DFT results

optB88-vdW run on Nb4Rh4Sn3Sb in P-43m finished: DOS near E_F (about ±0.4 eV) = 0.937 states/eV per atom